Q: What does r2SCAN give for the (010) surface of Na3Ca2BiO6 (space group Fddd)?
A: The ionization potential is 4.49 eV.